DFT results

DFT-r2SCAN gives Ni5Si2B (I4/mcm) a rise of the highest Raman-active line for 1% of linear compression of 29.6 cm⁻¹.

DFT-r2SCAN gives Ni5Ge3 (C2/c) a rise of the highest Raman-active line for 1% of linear compression of 17.4 cm⁻¹.

DFT-r2SCAN gives CdIn2GeN4 (I-42m) a rise of the highest Raman-active line for 1% of linear compression of 28.6 cm⁻¹.

DFT-r2SCAN predicts that wurtz-stannite Cu2CdSiSe4 has a rise of the highest Raman-active line for 1% of linear compression of 13.2 cm⁻¹.

DFT-r2SCAN gives NiIrSi (F-43m) a rise of the highest Raman-active line for 1% of linear compression of 21.8 cm⁻¹.

DFT-r2SCAN predicts that TiRhPt6BeSi (I4mm) has a rise of the highest Raman-active line for 1% of linear compression of 29.3 cm⁻¹.

DFT-r2SCAN gives Pt5BeSi2 (P4/nmm) a rise of the highest Raman-active line for 1% of linear compression of 22.7 cm⁻¹.

DFT-r2SCAN gives Cu2BeSiSe4 (I-42m) a rise of the highest Raman-active line for 1% of linear compression of 19.1 cm⁻¹.